Calculated properties

rMS-RPBEl run on La2Rh3AuGa4 (P-4m2) finished: density of states within about 0.4 eV of the Fermi energy = 0.725 states/eV per atom